Computed values

Q: What does r2SCAN+rVV10 give for an isolated Ta atom on suspended single-layer h-BN containing a hexavacancy whose 6 edge atoms are each passivated by one H (at the top of the penetration barrier)?
A: The shortest Ta-N distance is 2.30 Å and the deformation energy of the sheet is 3.49 eV.

Task: estimate the PBE0-D3(BJ) result for gaseous Ta(NtBu)(NH2)3.
Answer: shortest Ta-N distance (centre to ligand) 1.761 Å, longest Ta-N distance (centre to ligand) 1.991 Å, intrinsic atomic orbital charge on the central Ta 1.47 e and Bader charge on the central Ta 2.61 e